crystal, space group, system, functional, remark, result
Sc4CNO2, "I4/mmm, no. 139", "(100) slab, 4.5 Å thin film", DFT (PBEsol), -, surface energy γ 1.32 J m⁻²
Cd2OS, I-42d, -, DFT (r2SCAN), -, unit-cell parameter a 5.493 Å; c-axis length 10.85 Å; calculated density 5.539 g/cm^3; average distance from each atom to its closest neighbor 2.298 Å; average nearest-neighbor distance around S (CN = 4) 2.543 Å
BiPd4Pt4, "I4/mmm, no. 139", "neutral Pd vacancy defect, 27-atom host supercell", DFT (r2SCAN), -, "avg. 1NN radial relaxation around the defect (+ outward, − inward) -0.047 Å; maximum host-atom displacement 0.120 Å"
PtNb2S4Se2, C2/m, "sheet, 2 layers", HSE06+D3(BJ), -, average DOS within approximately ±0.2 eV of the Fermi level 0.130 states/eV per atom
alpha-CuI2O6, -, "substitutional N impurity at the O site (site 3 of 6), 1 out of 24", DFT (r2SCAN), -, unit-cell parameter a 5.605 Å; b-axis lattice constant 5.105 Å; c-axis length 9.290 Å; avg. dopant–NN distance (2 neighbors) 1.925 Å; atomic volume change ΔΩ/Ω0 -0.124 %
Sn2GeSi, "Ama2, no. 40", "neutral Ge self-interstitial, 32-atom host supercell", optPBE-vdW, -, average DOS within approximately ±0.4 eV of the Fermi level 0.193 states/eV per atom
Ti4Ir3, P-1, "neutral Ir vacancy (site 3 of 3), 28-atom cell", hybrid DFT (HSE06), -, average DOS within approximately ±0.4 eV of the Fermi level 0.508 states/eV per atom
Zn3STe2, "Imm2, no. 44", "(100) slab, 12.4 Å thin film", WC, doubtful: it includes the strain energy of another functional's geometry, surface energy γ 0.39 J m⁻²
silicon diarsenide (SiAs2), -, ultrathin sheet, PBEsol+D3, -, valence band maximum below the vacuum level 5.37 eV
Ta2Nb2TiC5, R3m, "V substituting for Nb (site 2 of 2), 1 in 8", DFT (r2SCAN), -, unit-cell parameter a 3.136 Å; c-axis length 38.34 Å; avg. dopant–NN distance (6 neighbors) 2.177 Å; atomic volume change ΔΩ/Ω0 -0.942 %
FrAgF5, C2/m, -, HISS, "doubtful: the k-points may have missed a band edge, or a crossing of bands", average DOS within approximately ±0.4 eV of the Fermi level 0.039 states/eV per atom
Ti4N3, "I4/mmm, no. 139", -, optB86b-vdW, doubtful: it includes the strain energy of another functional's geometry, ΔEf -1.75 eV atom⁻¹